Relaxed structures from a DFT study of interstitial H near the interface of pseudomorphic Al0.5Ga0.5N on GaN(0001)

They can include metastable forms and reference structures, such as a clean host or a free molecule. Learned potentials proposed many of the starting structures, and made any amorphous part.

A periodic cell (Al40Ga120HN160, net moment 1 μB), relaxed in r2SCAN:
321
Lattice="12.7344 0 0 0 11.0283 0 0 0 25.6158" pbc="T T T"
N 3.176 1.835 0.675
N 6.369 1.841 0.721
N 9.555 1.835 0.675
N 1.584 4.593 0.675
N 4.774 4.594 0.721
N 7.961 4.592 0.675
N 11.149 4.596 0.721
N 3.187 7.353 0.721
N 6.366 7.35 0.675
N 9.552 7.354 0.72
N 12.733 7.356 0.675
N 1.594 10.115 0.722
N 4.774 10.109 0.676
N 7.961 10.112 0.722
N 11.141 10.115 0.675
N 0.001 1.839 0.978
Ga 4.776 0.915 1.342
Ga 3.178 3.674 1.347
Ga 9.545 3.674 1.348
Ga 1.589 6.438 1.342
Ga 7.952 6.429 1.341
Ga 6.362 9.186 1.341
Ga 12.729 9.19 1.348
Ga 1.654 0.891 1.418
Ga 7.958 0.922 1.355
Ga 11.082 0.885 1.405
Ga 0.006 3.744 1.417
Ga 6.373 3.681 1.354
Ga 4.783 6.435 1.353
Ga 11.146 6.445 1.355
Ga 3.195 9.189 1.355
Ga 9.551 9.189 1.355
N 1.604 0.914 3.345
N 4.774 0.92 3.296
N 7.961 0.922 3.304
N 11.131 0.912 3.336
N 0.002 3.69 3.344
N 3.18 3.675 3.3
N 6.37 3.678 3.303
N 9.551 3.675 3.3
N 1.591 6.433 3.296
N 4.778 6.434 3.302
N 7.957 6.432 3.295
N 11.144 6.435 3.304
N 3.185 9.191 3.304
N 6.366 9.19 3.295
N 9.553 9.192 3.304
N 12.733 9.191 3.301
Ga 6.367 1.839 3.941
Ga 4.776 4.596 3.94
Ga 7.959 4.597 3.944
Ga 0.001 7.352 3.946
Ga 3.185 7.352 3.941
Ga 6.369 7.353 3.942
Ga 9.548 7.352 3.941
Ga 4.777 10.11 3.944
Ga 7.958 10.109 3.94
Ga -0.001 1.838 3.96
Ga 3.195 1.843 3.963
Ga 9.542 1.843 3.963
Ga 1.601 4.603 3.963
Ga 11.134 4.602 3.96
Ga 1.594 10.098 3.96
Ga 11.141 10.1 3.963
N -0.001 1.839 5.908
N 3.186 1.841 5.909
N 6.367 1.838 5.895
N 9.548 1.841 5.909
N 1.595 4.598 5.909
N 4.775 4.595 5.894
N 7.959 4.596 5.896
N 11.139 4.597 5.907
N 0 7.352 5.899
N 3.183 7.353 5.895
N 6.367 7.353 5.895
N 9.55 7.353 5.895
N 1.591 10.106 5.908
N 4.775 10.111 5.896
N 7.959 10.11 5.894
N 11.143 10.106 5.909
Ga 1.593 0.918 6.541
Ga 4.778 0.919 6.539
Ga 7.955 0.918 6.538
Ga 11.141 0.919 6.541
Ga -0.001 3.679 6.541
Ga 3.187 3.679 6.543
Ga 6.366 3.676 6.534
Ga 9.547 3.679 6.543
Ga 1.593 6.437 6.54
Ga 4.776 6.433 6.533
Ga 7.958 6.434 6.533
Ga 11.141 6.436 6.54
Ga 0 9.188 6.544
Ga 3.186 9.189 6.539
Ga 6.367 9.191 6.533
Ga 9.547 9.189 6.539
N 1.592 0.919 8.497
N 4.776 0.919 8.492
N 7.958 0.919 8.494
N 11.142 0.919 8.494
N 0 3.677 8.497
N 3.185 3.677 8.495
N 6.367 3.676 8.491
N 9.55 3.677 8.495
N 1.592 6.435 8.493
N 4.775 6.433 8.49
N 7.959 6.433 8.488
N 11.142 6.434 8.495
N 0 9.19 8.496
N 3.184 9.19 8.494
N 6.367 9.191 8.488
N 9.549 9.19 8.494
Ga 3.185 1.839 9.125
Ga 6.366 1.838 9.126
Ga 9.551 1.839 9.125
Ga 12.733 1.838 9.128
Ga 1.593 4.597 9.126
Ga 4.775 4.595 9.126
Ga 7.959 4.597 9.123
Ga 11.141 4.595 9.128
Ga 0.001 7.353 9.127
Ga 3.183 7.352 9.126
Ga 6.368 7.353 9.12
Ga 9.548 7.352 9.126
Ga 1.591 10.108 9.128
Ga 4.777 10.11 9.123
Ga 7.957 10.108 9.126
Ga 11.143 10.11 9.125
N 3.185 1.84 11.082
N 6.364 1.837 11.086
N 9.552 1.84 11.082
N 12.731 1.837 11.088
N 1.593 4.596 11.082
N 4.772 4.594 11.085
N 7.96 4.597 11.08
N 11.139 4.594 11.088
N 0.001 7.354 11.084
N 3.18 7.351 11.086
N 6.369 7.354 11.077
N 9.547 7.351 11.086
N 1.589 10.109 11.088
N 4.777 10.111 11.08
N 7.956 10.108 11.085
N 11.144 10.111 11.082
Ga 1.592 0.921 11.71
Ga 4.772 0.918 11.718
Ga 7.96 0.92 11.707
Ga 11.14 0.918 11.72
Ga 0.001 3.677 11.71
Ga 3.181 3.675 11.719
Ga 6.368 3.678 11.706
Ga 9.548 3.675 11.719
Ga 1.59 6.432 11.719
Ga 4.777 6.435 11.706
Ga 7.955 6.433 11.716
Ga 11.143 6.434 11.708
Ga 3.184 9.191 11.707
Ga 6.364 9.189 11.716
Ga 9.551 9.192 11.707
Ga 12.732 9.19 11.72
N 1.623 0.939 13.668
N 4.744 0.902 13.689
N 7.991 0.938 13.664
N 11.112 0.902 13.692
N 0.032 3.694 13.668
N 3.152 3.658 13.691
N 6.399 3.695 13.662
N 9.52 3.658 13.691
N 1.561 6.415 13.689
N 7.927 6.416 13.686
N 4.808 6.452 13.662
N 11.174 6.451 13.665
N 3.215 9.21 13.665
N 6.336 9.172 13.686
N 9.583 9.21 13.665
N 12.703 9.174 13.691
Ga 0.002 1.839 14.276
Al 3.184 1.838 14.264
Ga 6.368 1.84 14.27
Al 9.551 1.838 14.263
Al 1.591 4.595 14.264
Ga 4.778 4.597 14.27
Al 7.958 4.597 14.259
Ga 11.145 4.596 14.274
Al 0 7.352 14.259
Ga 3.186 7.353 14.27
Al 6.367 7.353 14.26
Ga 9.551 7.353 14.27
Ga 1.594 10.112 14.274
Al 4.777 10.109 14.259
Ga 7.959 10.11 14.27
Al 11.142 10.111 14.263
N 3.149 1.818 16.165
N 9.519 1.818 16.164
N 0.03 1.856 16.246
N 6.397 1.857 16.232
N 1.557 4.576 16.165
N 4.807 4.614 16.233
N 7.924 4.578 16.157
N 11.174 4.612 16.241
N 6.334 7.334 16.158
N 12.701 7.334 16.156
N 3.215 7.37 16.232
N 9.579 7.37 16.232
N 1.623 10.129 16.241
N 4.744 10.09 16.156
N 7.987 10.126 16.232
N 11.108 10.093 16.164
Al 1.596 0.922 16.798
Ga 4.772 0.913 16.79
Al 7.959 0.92 16.787
Ga 11.135 0.916 16.799
Al 0.004 3.679 16.798
Ga 3.18 3.674 16.789
Al 6.371 3.679 16.79
Ga 9.539 3.675 16.789
Ga 1.585 6.433 16.79
Al 4.781 6.436 16.791
Ga 7.95 6.43 16.794
Al 11.146 6.44 16.787
Al 3.192 9.192 16.787
Ga 6.36 9.185 16.795
Al 9.55 9.192 16.787
Ga 12.727 9.184 16.788
N 1.624 0.942 18.709
N 7.989 0.937 18.682
N 0.035 3.694 18.709
N 6.402 3.696 18.687
N 4.813 6.454 18.687
N 11.176 6.46 18.683
N 3.225 9.209 18.683
N 9.58 9.209 18.682
N 4.748 0.898 18.752
N 11.112 0.903 18.78
N 3.157 3.661 18.751
N 9.513 3.662 18.751
N 1.561 6.421 18.753
N 7.925 6.415 18.758
N 6.336 9.172 18.759
N 12.702 9.167 18.751
Ga 0.007 1.843 19.322
Al 3.195 1.843 19.305
Ga 6.374 1.844 19.32
Al 9.53 1.843 19.304
Al 1.603 4.603 19.305
Ga 4.787 4.603 19.322
Al 7.95 4.596 19.321
Ga 11.134 4.611 19.303
Al 12.731 7.348 19.319
Ga 3.196 7.356 19.32
Al 6.363 7.351 19.324
Ga 9.553 7.357 19.321
Ga 1.603 10.095 19.303
Al 4.774 10.107 19.322
Ga 7.964 10.114 19.322
Al 11.135 10.091 19.304
N 3.174 1.827 21.195
N 9.488 1.829 21.196
N 1.577 4.594 21.195
N 7.921 4.576 21.216
N 6.332 7.333 21.217
N 12.699 7.331 21.215
N 4.742 10.091 21.216
N 11.101 10.06 21.197
N 6.398 1.859 21.285
N 4.81 4.615 21.287
N 11.156 4.632 21.265
N 3.222 7.37 21.285
N 9.575 7.37 21.285
N 1.631 10.103 21.265
N 7.99 10.13 21.287
N 0.032 1.857 21.375
Al 1.673 0.879 21.782
Ga 11.046 0.864 21.771
Al 0.005 3.768 21.782
Ga 4.78 0.913 21.857
Al 7.948 0.921 21.858
Ga 3.184 3.677 21.852
Al 6.371 3.68 21.858
Ga 9.534 3.68 21.852
Ga 1.592 6.442 21.856
Al 4.784 6.435 21.858
Ga 7.946 6.428 21.858
Al 11.139 6.449 21.855
Al 3.2 9.184 21.856
Ga 6.359 9.184 21.858
Al 9.543 9.182 21.858
Ga 12.729 9.178 21.852
N 1.663 0.92 23.695
Ga 0 1.84 23.681
N 0.036 3.74 23.695
N 4.741 0.901 23.815
N 7.998 0.943 23.751
N 11.087 0.888 23.764
N 3.145 3.655 23.811
N 6.404 3.698 23.752
N 9.521 3.656 23.811
N 1.558 6.414 23.814
N 7.926 6.413 23.816
N 4.812 6.454 23.752
N 11.18 6.455 23.75
N 3.219 9.213 23.751
N 6.334 9.171 23.816
N 9.59 9.214 23.751
N 12.701 9.175 23.811
Al 3.187 1.842 24.396
Ga 6.373 1.844 24.39
Al 9.543 1.843 24.397
Al 1.597 4.598 24.395
Ga 4.783 4.6 24.389
Al 7.954 4.595 24.396
Ga 11.139 4.605 24.391
Ga 3.193 7.355 24.39
Al 6.365 7.351 24.397
Ga 9.554 7.356 24.389
Al 12.732 7.351 24.396
Ga 1.598 10.103 24.391
Al 4.774 10.108 24.397
Ga 7.963 10.113 24.39
Al 11.142 10.101 24.397
H 0.009 1.838 25.585

A periodic cell (Al40Ga120HN160, net moment 1 μB), relaxed in r2SCAN:
321
Lattice="12.7344 0 0 0 11.0283 0 0 0 25.6158" pbc="T T T"
N 3.195 1.83 0.699
N 6.37 1.839 0.725
N 9.544 1.837 0.679
N 12.719 1.83 0.742
N 1.589 4.611 0.699
N 4.777 4.597 0.724
N 7.956 4.594 0.679
N 11.142 4.596 0.724
N 3.185 7.356 0.726
N 6.364 7.35 0.679
N 9.55 7.352 0.725
N 12.729 7.354 0.68
N 1.591 10.11 0.725
N 4.774 10.106 0.68
N 7.959 10.11 0.726
N 11.136 10.106 0.68
Ga 4.782 0.908 1.343
Ga 7.962 0.922 1.348
Ga 11.122 0.909 1.342
Ga 3.184 3.678 1.349
Ga 6.372 3.679 1.348
Ga 9.543 3.673 1.336
Ga 1.584 6.447 1.344
Ga 4.779 6.437 1.348
Ga 7.952 6.429 1.335
Ga 11.145 6.436 1.348
Ga 3.188 9.195 1.348
Ga 6.361 9.185 1.336
Ga 9.552 9.191 1.348
Ga 12.725 9.189 1.336
Ga 1.593 0.917 1.357
Ga 12.732 3.681 1.357
N 1.591 0.919 3.309
N 4.774 0.916 3.301
N 7.958 0.92 3.303
N 11.135 0.916 3.301
N 3.181 3.676 3.303
N 6.367 3.677 3.303
N 9.547 3.675 3.296
N 12.733 3.677 3.309
N 1.588 6.436 3.302
N 4.775 6.434 3.304
N 7.955 6.431 3.295
N 11.142 6.434 3.303
N 3.184 9.192 3.304
N 6.363 9.188 3.296
N 9.55 9.19 3.303
N 12.729 9.19 3.296
Ga 3.184 1.837 3.937
Ga 6.366 1.838 3.934
Ga 9.548 1.839 3.938
Ga 12.729 1.836 3.933
Ga 1.59 4.598 3.937
Ga 4.775 4.596 3.935
Ga 7.958 4.595 3.935
Ga 11.138 4.595 3.934
Ga 3.182 7.353 3.934
Ga 6.367 7.352 3.935
Ga 9.547 7.351 3.931
Ga 12.731 7.354 3.938
Ga 1.589 10.107 3.934
Ga 4.775 10.108 3.938
Ga 7.956 10.108 3.932
Ga 11.14 10.108 3.938
N 3.182 1.838 5.893
N 6.365 1.838 5.891
N 9.548 1.838 5.893
N 12.731 1.837 5.891
N 1.59 4.595 5.893
N 4.774 4.595 5.892
N 7.957 4.595 5.891
N 11.139 4.595 5.891
N 3.182 7.352 5.891
N 6.365 7.352 5.892
N 9.548 7.352 5.89
N 12.732 7.352 5.893
N 1.589 10.108 5.891
N 4.774 10.108 5.893
N 7.956 10.109 5.89
N 11.14 10.108 5.893
Ga 1.589 0.918 6.525
Ga 4.774 0.919 6.525
Ga 7.956 0.918 6.526
Ga 11.14 0.919 6.525
Ga 3.182 3.676 6.525
Ga 6.365 3.676 6.526
Ga 9.548 3.676 6.526
Ga 12.731 3.676 6.525
Ga 1.59 6.434 6.525
Ga 4.773 6.433 6.526
Ga 7.957 6.433 6.525
Ga 11.139 6.433 6.525
Ga 3.181 9.19 6.526
Ga 6.365 9.19 6.525
Ga 9.547 9.189 6.525
Ga 12.732 9.19 6.526
N 1.589 0.918 8.483
N 4.773 0.919 8.481
N 7.956 0.918 8.483
N 11.14 0.918 8.481
N 3.181 3.676 8.481
N 6.364 3.676 8.484
N 9.548 3.676 8.481
N 12.731 3.675 8.483
N 1.589 6.433 8.481
N 4.772 6.433 8.483
N 7.956 6.433 8.48
N 11.139 6.433 8.483
N 3.18 9.19 8.484
N 6.365 9.19 8.481
N 9.547 9.189 8.483
N 12.732 9.19 8.482
Ga 3.182 1.838 9.114
Ga 6.363 1.837 9.117
Ga 9.549 1.838 9.114
Ga 12.73 1.837 9.117
Ga 1.59 4.595 9.114
Ga 4.771 4.594 9.117
Ga 7.957 4.595 9.115
Ga 11.139 4.594 9.117
Ga 3.18 7.351 9.117
Ga 6.366 7.352 9.114
Ga 9.547 7.351 9.117
Ga 12.732 7.352 9.114
Ga 1.588 10.108 9.117
Ga 4.774 10.109 9.114
Ga 7.955 10.108 9.117
Ga 11.14 10.109 9.114
N 3.183 1.839 11.069
N 6.362 1.836 11.075
N 9.55 1.839 11.069
N 12.729 1.836 11.075
N 1.591 4.596 11.069
N 4.77 4.593 11.075
N 7.958 4.596 11.07
N 11.137 4.593 11.075
N -0.001 7.353 11.069
N 3.178 7.35 11.075
N 6.366 7.353 11.069
N 9.545 7.35 11.075
N 1.586 10.107 11.075
N 4.775 10.11 11.069
N 7.954 10.107 11.075
N 11.142 10.11 11.069
Ga 1.59 0.919 11.702
Ga 4.77 0.917 11.713
Ga 7.957 0.919 11.702
Ga 11.137 0.917 11.713
Ga 3.179 3.674 11.713
Ga 6.365 3.676 11.702
Ga 9.546 3.674 11.713
Ga 12.733 3.676 11.702
Ga 1.587 6.431 11.713
Ga 4.774 6.433 11.702
Ga 7.954 6.431 11.713
Ga 11.141 6.433 11.702
Ga 3.182 9.191 11.702
Ga 6.362 9.188 11.713
Ga 9.549 9.19 11.702
Ga 12.729 9.188 11.713
N 1.621 0.937 13.655
N 4.741 0.9 13.679
N 7.988 0.937 13.655
N 11.108 0.9 13.679
N 0.029 3.694 13.655
N 3.15 3.658 13.679
N 6.396 3.694 13.655
N 9.517 3.657 13.679
N 1.558 6.415 13.678
N 7.925 6.415 13.679
N 4.804 6.451 13.655
N 11.171 6.451 13.655
N 3.212 9.208 13.655
N 6.333 9.172 13.679
N 9.579 9.208 13.655
N 12.7 9.172 13.679
Al 3.181 1.838 14.26
Ga 6.366 1.838 14.272
Al 9.548 1.838 14.26
Ga 12.733 1.838 14.272
Al 1.589 4.595 14.26
Ga 4.774 4.596 14.272
Al 7.956 4.595 14.26
Ga 11.141 4.596 14.272
Ga 3.182 7.352 14.272
Al 6.365 7.352 14.26
Ga 9.549 7.353 14.273
Al 12.732 7.352 14.26
Ga 1.59 10.109 14.272
Al 4.773 10.109 14.26
Ga 7.957 10.11 14.273
Al 11.14 10.109 14.26
N 3.148 1.818 16.155
N 9.515 1.818 16.155
N 0.027 1.855 16.23
N 6.394 1.855 16.23
N 1.556 4.576 16.155
N 4.803 4.612 16.23
N 7.923 4.576 16.155
N 11.169 4.612 16.23
N 6.332 7.333 16.155
N 12.698 7.332 16.154
N 3.211 7.369 16.23
N 9.577 7.369 16.231
N 1.619 10.125 16.23
N 4.74 10.089 16.155
N 7.986 10.126 16.231
N 11.107 10.089 16.155
Al 1.593 0.921 16.795
Ga 4.765 0.913 16.8
Al 7.96 0.921 16.797
Ga 11.131 0.913 16.8
Al 0.001 3.678 16.794
Ga 3.173 3.671 16.799
Al 6.369 3.678 16.795
Ga 9.54 3.671 16.8
Ga 1.581 6.429 16.799
Al 4.777 6.436 16.795
Ga 7.948 6.428 16.801
Al 11.144 6.436 16.795
Al 3.186 9.192 16.795
Ga 6.356 9.185 16.801
Al 9.552 9.193 16.797
Ga 12.723 9.185 16.8
N 1.624 0.938 18.688
N 7.991 0.939 18.69
N 0.032 3.696 18.687
N 6.401 3.695 18.688
N 4.808 6.455 18.688
N 11.175 6.454 18.688
N 3.217 9.209 18.689
N 9.583 9.21 18.69
N 4.741 0.899 18.758
N 11.107 0.899 18.759
N 3.15 3.658 18.758
N 9.515 3.656 18.758
N 1.557 6.415 18.758
N 7.924 6.414 18.76
N 6.332 9.172 18.76
N 12.698 9.17 18.759
Ga 0.004 1.841 19.326
Al 3.177 1.834 19.325
Ga 6.372 1.842 19.331
Al 9.543 1.835 19.33
Al 1.585 4.593 19.325
Ga 4.783 4.601 19.325
Al 7.952 4.592 19.329
Ga 11.145 4.6 19.326
Al 12.727 7.348 19.329
Ga 3.188 7.356 19.331
Al 6.36 7.35 19.329
Ga 9.556 7.357 19.331
Ga 1.597 10.11 19.326
Al 4.768 10.106 19.33
Ga 7.964 10.114 19.331
Al 11.135 10.106 19.33
N 3.145 1.817 21.215
N 9.513 1.817 21.222
N 1.554 4.574 21.215
N 7.922 4.575 21.221
N 6.33 7.333 21.221
N 12.697 7.329 21.222
N 4.737 10.089 21.223
N 11.105 10.088 21.222
N 0.028 1.855 21.286
N 6.395 1.856 21.293
N 4.81 4.616 21.284
N 11.167 4.615 21.284
N 3.212 7.368 21.292
N 9.579 7.372 21.292
N 1.621 10.121 21.285
N 7.988 10.128 21.292
Al 1.593 0.916 21.849
Ga 3.177 3.673 21.843
Al 12.732 3.68 21.849
Ga 4.761 0.915 21.864
Al 7.96 0.922 21.863
Ga 11.132 0.914 21.862
Al 6.371 3.679 21.861
Ga 9.539 3.671 21.86
Ga 1.58 6.424 21.864
Al 4.779 6.437 21.861
Ga 7.948 6.428 21.861
Al 11.143 6.436 21.861
Al 3.185 9.19 21.862
Ga 6.356 9.187 21.862
Al 9.553 9.194 21.863
Ga 12.723 9.182 21.861
N 1.625 0.913 23.736
N 0.011 3.709 23.736
N 4.731 0.903 23.824
N 7.991 0.941 23.758
N 11.107 0.899 23.822
N 3.176 3.672 23.793
N 6.406 3.697 23.756
N 9.511 3.656 23.82
N 1.555 6.404 23.824
N 7.922 6.415 23.821
N 4.813 6.458 23.756
N 11.173 6.456 23.757
N 3.218 9.205 23.758
N 6.33 9.174 23.821
N 9.584 9.213 23.758
N 12.696 9.164 23.82
Ga 0.01 1.844 24.385
Al 3.162 1.847 24.397
Ga 6.366 1.841 24.387
Al 9.546 1.837 24.396
Al 1.588 4.573 24.397
Ga 4.79 4.604 24.385
Al 7.955 4.594 24.396
Ga 11.138 4.601 24.386
Ga 3.185 7.349 24.388
Al 12.73 7.345 24.396
Al 6.364 7.354 24.396
Ga 9.553 7.357 24.388
Ga 1.594 10.102 24.386
Al 4.768 10.11 24.396
Ga 7.961 10.114 24.388
Al 11.138 10.107 24.396
H 1.623 2.776 25.211

A periodic cell (Al40Ga120HN160, charge +1), relaxed in r2SCAN:
321
Lattice="12.7344 0 0 0 11.0283 0 0 0 25.6158" pbc="T T T"
H 0.008 0.734 0.346
N 0.003 1.708 0.679
N 3.21 1.847 0.675
N 6.369 1.845 0.717
N 9.522 1.847 0.675
N 1.587 4.57 0.668
N 4.779 4.601 0.719
N 7.957 4.598 0.674
N 11.149 4.572 0.712
N 3.183 7.346 0.719
N 9.556 7.345 0.719
N 6.366 7.352 0.675
N 12.733 7.351 0.677
N 1.595 10.125 0.728
N 4.773 10.108 0.677
N 7.962 10.109 0.723
N 11.141 10.124 0.682
Ga 4.795 0.912 1.338
Ga 3.197 3.679 1.341
Ga 6.373 3.683 1.348
Ga 9.529 3.679 1.341
Ga 1.588 6.432 1.334
Ga 4.785 6.438 1.347
Ga 7.95 6.431 1.335
Ga 11.147 6.436 1.346
Ga 3.196 9.181 1.347
Ga 6.362 9.183 1.336
Ga 9.549 9.18 1.347
Ga 12.73 9.183 1.348
Ga 1.738 0.901 1.427
Ga 7.94 0.918 1.351
Ga 10.999 0.894 1.413
Ga 0.007 3.738 1.359
N 1.607 0.915 3.333
N 4.775 0.914 3.295
N 7.96 0.916 3.302
N 11.128 0.913 3.324
N 0.003 3.65 3.278
N 3.185 3.67 3.294
N 6.369 3.674 3.3
N 9.547 3.67 3.294
N 1.588 6.42 3.288
N 4.778 6.432 3.299
N 7.957 6.429 3.291
N 11.147 6.422 3.296
N 3.185 9.185 3.299
N 6.365 9.187 3.293
N 9.554 9.185 3.299
N 12.733 9.185 3.299
Ga -0.001 1.823 3.947
Ga 6.367 1.836 3.94
Ga 1.599 4.587 3.939
Ga 4.779 4.596 3.937
Ga 7.956 4.596 3.94
Ga 11.136 4.586 3.935
Ga 0.001 7.343 3.94
Ga 3.185 7.344 3.935
Ga 9.549 7.344 3.934
Ga 6.369 7.351 3.938
Ga 4.778 10.104 3.941
Ga 7.957 10.103 3.937
Ga 3.205 1.843 3.964
Ga 9.533 1.843 3.963
Ga 1.595 10.09 3.952
Ga 11.14 10.091 3.955
N 0 1.832 5.89
N 3.187 1.836 5.904
N 6.367 1.835 5.891
N 9.549 1.836 5.903
N 1.589 4.588 5.886
N 4.775 4.592 5.889
N 7.96 4.592 5.891
N 11.146 4.587 5.884
N 0.001 7.347 5.889
N 3.182 7.347 5.887
N 6.368 7.349 5.89
N 9.552 7.347 5.887
N 1.592 10.104 5.897
N 4.775 10.106 5.891
N 7.96 10.105 5.89
N 11.143 10.104 5.898
Ga 1.593 0.914 6.536
Ga 4.779 0.913 6.537
Ga 7.955 0.913 6.537
Ga 11.141 0.914 6.536
Ga 0 3.671 6.535
Ga 3.185 3.676 6.535
Ga 6.367 3.673 6.532
Ga 9.55 3.676 6.535
Ga 1.592 6.429 6.529
Ga 4.776 6.43 6.53
Ga 7.959 6.431 6.53
Ga 11.143 6.428 6.529
Ga 0 9.183 6.536
Ga 3.186 9.184 6.534
Ga 6.368 9.186 6.53
Ga 9.548 9.184 6.534
N 1.591 0.916 8.486
N 4.776 0.916 8.486
N 7.958 0.916 8.488
N 11.143 0.917 8.484
N -0.001 3.673 8.485
N 3.183 3.675 8.484
N 6.367 3.674 8.485
N 9.551 3.675 8.483
N 1.592 6.43 8.48
N 4.775 6.431 8.483
N 7.959 6.431 8.481
N 11.142 6.429 8.482
N 0 9.187 8.485
N 3.183 9.187 8.486
N 6.367 9.188 8.481
N 9.55 9.187 8.485
Ga 3.185 1.837 9.121
Ga 6.366 1.836 9.125
Ga 9.551 1.837 9.121
Ga 12.733 1.835 9.126
Ga 1.593 4.594 9.122
Ga 4.775 4.593 9.123
Ga 7.96 4.595 9.12
Ga 11.141 4.593 9.124
Ga 0.001 7.349 9.12
Ga 3.182 7.348 9.123
Ga 9.55 7.348 9.122
Ga 6.368 7.351 9.119
Ga 1.591 10.105 9.124
Ga 4.777 10.107 9.122
Ga 7.957 10.105 9.124
Ga 11.143 10.107 9.122
N 3.185 1.839 11.073
N 6.365 1.836 11.079
N 9.553 1.839 11.073
N 12.732 1.836 11.079
N 1.593 4.595 11.073
N 4.773 4.593 11.078
N 7.961 4.596 11.072
N 11.14 4.593 11.078
N 3.18 7.35 11.077
N 9.549 7.35 11.077
N 0.002 7.352 11.072
N 6.369 7.353 11.071
N 1.589 10.107 11.078
N 4.777 10.109 11.073
N 7.956 10.107 11.079
N 11.144 10.11 11.073
Ga 1.593 0.919 11.708
Ga 4.773 0.917 11.718
Ga 7.96 0.919 11.707
Ga 11.14 0.917 11.718
Ga 0.001 3.676 11.708
Ga 3.181 3.675 11.718
Ga 6.368 3.677 11.707
Ga 9.548 3.675 11.718
Ga 1.59 6.431 11.718
Ga 4.777 6.434 11.706
Ga 7.957 6.432 11.717
Ga 11.144 6.433 11.707
Ga 3.185 9.19 11.707
Ga 6.365 9.188 11.717
Ga 9.552 9.19 11.707
Ga 12.732 9.188 11.717
N 1.623 0.939 13.66
N 4.744 0.902 13.682
N 7.991 0.939 13.659
N 11.111 0.902 13.683
N 0.031 3.696 13.66
N 3.152 3.659 13.683
N 6.399 3.696 13.658
N 9.52 3.659 13.683
N 1.561 6.416 13.683
N 7.928 6.417 13.682
N 4.807 6.453 13.658
N 11.174 6.453 13.659
N 3.215 9.21 13.659
N 6.336 9.173 13.682
N 9.582 9.21 13.659
N 12.703 9.174 13.682
Ga 0.001 1.84 14.276
Al 3.184 1.839 14.263
Ga 6.368 1.84 14.274
Al 9.551 1.839 14.263
Al 1.592 4.597 14.264
Ga 4.777 4.598 14.274
Al 7.959 4.597 14.262
Ga 11.144 4.597 14.275
Al 0 7.354 14.263
Ga 3.185 7.354 14.274
Al 6.367 7.354 14.263
Ga 9.552 7.354 14.274
Ga 1.593 10.111 14.275
Al 4.776 10.111 14.263
Ga 7.96 10.111 14.274
Al 11.143 10.111 14.263
N 3.15 1.821 16.16
N 9.518 1.821 16.16
N 0.029 1.858 16.236
N 6.397 1.858 16.233
N 1.559 4.579 16.16
N 4.805 4.615 16.233
N 7.926 4.579 16.158
N 11.172 4.616 16.235
N 6.334 7.336 16.158
N 12.701 7.336 16.159
N 3.213 7.372 16.234
N 9.58 7.372 16.234
N 1.621 10.13 16.235
N 4.743 10.093 16.158
N 7.988 10.129 16.234
N 11.11 10.093 16.16
Al 1.596 0.925 16.797
Ga 4.768 0.917 16.799
Al 7.962 0.924 16.795
Ga 11.134 0.917 16.8
Al 0.004 3.682 16.797
Ga 3.177 3.675 16.798
Al 6.371 3.682 16.795
Ga 9.542 3.675 16.798
Ga 1.584 6.433 16.799
Al 4.78 6.439 16.795
Ga 7.951 6.432 16.799
Al 11.146 6.44 16.795
Al 3.188 9.196 16.796
Ga 6.359 9.188 16.799
Al 9.554 9.196 16.796
Ga 12.726 9.189 16.799
N 1.627 0.944 18.695
N 7.993 0.943 18.691
N 0.035 3.702 18.695
N 6.402 3.7 18.691
N 4.81 6.458 18.692
N 11.177 6.46 18.692
N 3.219 9.215 18.692
N 9.585 9.215 18.692
N 4.744 0.904 18.761
N 11.111 0.905 18.765
N 3.153 3.662 18.76
N 9.517 3.662 18.76
N 1.56 6.421 18.761
N 7.927 6.419 18.761
N 6.335 9.176 18.762
N 12.702 9.176 18.762
Ga 0.007 1.847 19.324
Al 3.182 1.841 19.323
Ga 6.374 1.847 19.325
Al 9.543 1.841 19.322
Al 1.591 4.6 19.32
Ga 4.784 4.604 19.325
Al 7.953 4.598 19.325
Ga 11.146 4.607 19.32
Ga 3.192 7.361 19.326
Al 6.363 7.354 19.326
Ga 9.556 7.362 19.325
Al 12.73 7.355 19.326
Ga 1.6 10.116 19.324
Al 4.772 10.111 19.326
Ga 7.965 10.118 19.326
Al 11.138 10.109 19.324
N 3.152 1.824 21.218
N 9.511 1.824 21.219
N 1.562 4.586 21.217
N 7.922 4.58 21.221
N 6.332 7.337 21.221
N 12.699 7.339 21.224
N 4.74 10.094 21.222
N 11.106 10.091 21.222
N 0.031 1.865 21.301
N 6.398 1.861 21.291
N 4.808 4.619 21.291
N 11.169 4.624 21.287
N 3.216 7.377 21.292
N 9.58 7.377 21.292
N 1.624 10.131 21.292
N 7.99 10.133 21.292
Al 1.606 0.924 21.84
Ga 11.123 0.915 21.835
Al 0.004 3.703 21.827
Ga 3.179 3.678 21.849
Ga 9.538 3.678 21.849
Ga 4.77 0.918 21.853
Al 7.96 0.925 21.855
Al 6.371 3.684 21.855
Ga 1.586 6.438 21.852
Al 4.781 6.441 21.856
Ga 7.949 6.434 21.853
Al 11.144 6.446 21.854
Al 3.191 9.198 21.855
Ga 6.359 9.189 21.855
Al 9.551 9.197 21.856
Ga 12.726 9.192 21.855
N 1.63 0.951 23.748
N 0.035 3.734 23.735
N 4.741 0.903 23.818
N 7.995 0.944 23.755
N 11.108 0.911 23.811
N 3.151 3.662 23.816
N 6.403 3.701 23.754
N 9.515 3.661 23.816
N 1.559 6.422 23.819
N 7.924 6.418 23.817
N 4.812 6.459 23.754
N 11.178 6.463 23.755
N 3.22 9.218 23.757
N 6.333 9.175 23.819
N 9.585 9.218 23.756
N 12.7 9.182 23.825
Ga 0.003 1.89 24.228
Al 3.189 1.845 24.384
Ga 6.372 1.847 24.378
Al 9.541 1.844 24.384
Al 1.6 4.606 24.377
Ga 4.784 4.605 24.379
Al 7.953 4.6 24.388
Ga 11.134 4.612 24.367
Ga 3.192 7.36 24.379
Al 6.365 7.355 24.39
Ga 9.551 7.36 24.378
Al 12.732 7.358 24.39
Ga 1.604 10.115 24.376
Al 4.776 10.112 24.391
Ga 7.96 10.116 24.382
Al 11.133 10.111 24.385
